Within PBE0-D3(BJ), the gas-phase reaction AlMe2Cl(thf) → AlMe2Cl + THF (thf: tetrahydrofuran) (remark: this method missed its lab check) is found to have a bond dissociation enthalpy at 298 K of 110.5 kJ/mol and a reaction entropy at 298 K and 1 bar of 178 J/(mol K).
the gas-phase reaction BI2 → BI + I was studied in ωB97M-V//PBE0-D3(BJ) (remark: not checked against measurements), where its bond dissociation enthalpy at 298 K equals 189.7 kJ/mol, its Gibbs energy of reaction at 298 K and 1 bar equals 158 kJ/mol, its Gibbs energy of reaction at 500 K and 1 bar equals 137 kJ/mol and its Gibbs energy of reaction at 700 K and 1 bar equals 115 kJ/mol.
the gas-phase reaction TaCl4(OH) → TaCl3(OH) + Cl was studied in CCSD(T)//PBE0-D3(BJ), where its bond dissociation enthalpy at 298 K equals 367.8 kJ/mol.
Within ωB97M-V//PBE0-D3(BJ), the gas-phase reaction La(dmap)3 → La(dmap)2 + dmap (dmap: 1-dimethylamino-2-propoxo) (remark: not checked against measurements; the functionals disagree widely) is found to have a bond dissociation enthalpy at 298 K of 530.2 kJ/mol, a Gibbs energy of reaction at 298 K and 1 bar of 468 kJ/mol, a Gibbs energy of reaction at 500 K and 1 bar of 423 kJ/mol and a Gibbs energy of reaction at 700 K and 1 bar of 378 kJ/mol.
the gas-phase reaction HfMe3 → HfMe2 + Me was studied in PBE0-D3(BJ) (remark: not checked against measurements), where its bond dissociation enthalpy at 298 K equals 307.3 kJ/mol and its reaction entropy at 298 K and 1 bar equals 136 J/(mol K).
Within ωB97M(2)//PBE0-D3(BJ), the gas-phase reaction Zr(OMe)4(OMe2) → Zr(OMe)4 + Me2O (remark: not checked against measurements) is found to have a bond dissociation enthalpy at 298 K of 45.0 kJ/mol.
Within PBE0-D3(BJ), the gas-phase reaction MoO2Cl2 → MoOCl2 + O (remark: not checked against measurements) is found to have a bond dissociation enthalpy at 298 K of 571.6 kJ/mol and a reaction entropy at 298 K and 1 bar of 160 J/(mol K).
Within ωB97M(2)//PBE0-D3(BJ), the gas-phase reaction RuF → Ru + F (remark: not checked against measurements; spin-orbit coupling is treated only roughly) is found to have a bond dissociation enthalpy at 298 K of 406.7 kJ/mol.
the gas-phase reaction HfCl(OMe)3 → Hf(OMe)3 + Cl was studied in CCSD(T)//PBE0-D3(BJ) (remark: not checked against measurements), where its bond dissociation enthalpy at 298 K equals 517.2 kJ/mol.
the gas-phase reaction AlMe2Cl(AsH3) → AlMe2Cl + AsH3 was studied in r²SCAN-D4//PBE0-D3(BJ) (remark: this method missed its lab check), where its bond dissociation enthalpy at 298 K equals 38.0 kJ/mol.
Within ωB97M(2)//PBE0-D3(BJ), the gas-phase reaction Ga(dmae) → Ga + dmae (dmae: 2-dimethylaminoethoxo) (remark: not checked against measurements) is found to have a bond dissociation enthalpy at 298 K of 438.0 kJ/mol.
the gas-phase reaction OsO3 → OsO2 + O was studied in PBE0-D3(BJ) (remark: not checked against measurements), where its bond dissociation enthalpy at 298 K equals 578.0 kJ/mol and its reaction entropy at 298 K and 1 bar equals 155 J/(mol K).
the gas-phase reaction S(NMe2) → S + NMe2 was studied in PBE0-D3(BJ) (remark: not checked against measurements), where its bond dissociation enthalpy at 298 K equals 317.3 kJ/mol and its reaction entropy at 298 K and 1 bar equals 133 J/(mol K).
Within ωB97M(2)//PBE0-D3(BJ), the gas-phase reaction Mo(CO)5(PF3) → Mo(CO)5 + PF3 (remark: this method missed its lab check) is found to have a bond dissociation enthalpy at 298 K of 166.6 kJ/mol.
Within PBE0-D3(BJ), the gas-phase reaction TiFCl3 → TiCl3 + F is found to have a bond dissociation enthalpy at 298 K of 516.2 kJ/mol and a reaction entropy at 298 K and 1 bar of 140 J/(mol K).
Within ωB97M(2)//PBE0-D3(BJ), the gas-phase reaction Mo(CO)5(NCMe) → Mo(CO)4(NCMe) + CO (NCMe: acetonitrile) (remark: this method missed its lab check) is found to have a bond dissociation enthalpy at 298 K of 155.0 kJ/mol.
the gas-phase reaction Zr(NEtMe)(OMe)3 → Zr(OMe)3 + NEtMe was studied in r²SCAN-D4//PBE0-D3(BJ) (remark: not checked against measurements), where its bond dissociation enthalpy at 298 K equals 330.2 kJ/mol.
Within PBE0-D3(BJ), the gas-phase reaction MoCl4(NCMe)2 → MoCl3(NCMe)2 + Cl (NCMe: acetonitrile) (remark: a ground state's spin is unsure) is found to have a bond dissociation enthalpy at 298 K of 282.0 kJ/mol and a reaction entropy at 298 K and 1 bar of 139 J/(mol K).
the gas-phase reaction Nb(NEt2)5 → Nb(NEt2)4 + NEt2 was studied in PBE0-D3(BJ) (remark: not checked against measurements), where its bond dissociation enthalpy at 298 K equals 175.2 kJ/mol and its reaction entropy at 298 K and 1 bar equals 259 J/(mol K).
Within ωB97M(2)//PBE0-D3(BJ), the gas-phase reaction Fe(hfac)3 → Fe(hfac)2 + hfac (hfac: hexafluoroacetylacetonato) (remark: not checked against measurements; a ground state's spin is unsure) is found to have a bond dissociation enthalpy at 298 K of 221.0 kJ/mol.
Within ωB97M-V//PBE0-D3(BJ), the gas-phase reaction Rh(acnac)3 → Rh(acnac)2 + acnac (acnac: 4-methylamino-3-penten-2-onato) (remark: not checked against measurements) is found to have a bond dissociation enthalpy at 298 K of 283.7 kJ/mol, a Gibbs energy of reaction at 298 K and 1 bar of 211 kJ/mol, a Gibbs energy of reaction at 500 K and 1 bar of 162 kJ/mol and a Gibbs energy of reaction at 700 K and 1 bar of 113 kJ/mol.
Within CCSD(T)//PBE0-D3(BJ), the gas-phase reaction HfF(NMe2)3 → Hf(NMe2)3 + F (remark: not checked against measurements) is found to have a bond dissociation enthalpy at 298 K of 684.7 kJ/mol.
the gas-phase reaction GaHF2 → GaF2 + H was studied in ωB97M-V//PBE0-D3(BJ) (remark: not checked against measurements), where its bond dissociation enthalpy at 298 K equals 334.8 kJ/mol, its Gibbs energy of reaction at 298 K and 1 bar equals 300 kJ/mol, its Gibbs energy of reaction at 500 K and 1 bar equals 276 kJ/mol and its Gibbs energy of reaction at 700 K and 1 bar equals 252 kJ/mol.
Within PBE0-D3(BJ), the gas-phase reaction PMeCl2 → PCl2 + Me is found to have a bond dissociation enthalpy at 298 K of 286.6 kJ/mol and a reaction entropy at 298 K and 1 bar of 160 J/(mol K).
the gas-phase reaction Zr(OMe)4(NH2Me) → Zr(OMe)4 + MeNH2 was studied in ωB97M(2)//PBE0-D3(BJ) (remark: not checked against measurements), where its bond dissociation enthalpy at 298 K equals 64.1 kJ/mol.
Within ωB97M(2)//PBE0-D3(BJ), the gas-phase reaction ZrEt(OMe)3 → Zr(OMe)3 + Et (remark: not checked against measurements) is found to have a bond dissociation enthalpy at 298 K of 274.1 kJ/mol.
the gas-phase reaction CoCp(CO)(thf) → CoCp(CO) + THF (thf: tetrahydrofuran) was studied in ωB97M(2)//PBE0-D3(BJ) (remark: this method missed its lab check; a ground state's spin is unsure), where its bond dissociation enthalpy at 298 K equals 42.1 kJ/mol.
Within ωB97M-V//PBE0-D3(BJ), the gas-phase reaction AlMe2(NHiPr) → AlMe2 + NHiPr (remark: not checked against measurements) is found to have a bond dissociation enthalpy at 298 K of 437.3 kJ/mol, a Gibbs energy of reaction at 298 K and 1 bar of 382 kJ/mol, a Gibbs energy of reaction at 500 K and 1 bar of 343 kJ/mol and a Gibbs energy of reaction at 700 K and 1 bar of 303 kJ/mol.
Within ωB97M-V//PBE0-D3(BJ), the gas-phase reaction WCp2H2 → WCpH2 + Cp (remark: not checked against measurements; unsure, as CCSD(T) disagrees; a ground state's spin is unsure) is found to have a bond dissociation enthalpy at 298 K of 517.7 kJ/mol, a Gibbs energy of reaction at 298 K and 1 bar of 444 kJ/mol, a Gibbs energy of reaction at 500 K and 1 bar of 395 kJ/mol and a Gibbs energy of reaction at 700 K and 1 bar of 346 kJ/mol.
the gas-phase reaction GaCl2(iPr-amd) → GaCl2 + iPr-amd (iPr-amd: N,N'-diisopropylacetamidinato) was studied in ωB97M(2)//PBE0-D3(BJ) (remark: not checked against measurements), where its bond dissociation enthalpy at 298 K equals 426.7 kJ/mol.
the gas-phase reaction Fe(CO)4(NCMe) → Fe(CO)4 + MeCN (NCMe: acetonitrile) was studied in r²SCAN-D4//PBE0-D3(BJ) (remark: this method missed its lab check; a ground state's spin is unsure), where its bond dissociation enthalpy at 298 K equals 111.4 kJ/mol.
the gas-phase reaction In(OiPr)3 → In(OiPr)2 + OiPr was studied in PBE0-D3(BJ) (remark: not checked against measurements), where its bond dissociation enthalpy at 298 K equals 280.5 kJ/mol and its reaction entropy at 298 K and 1 bar equals 203 J/(mol K).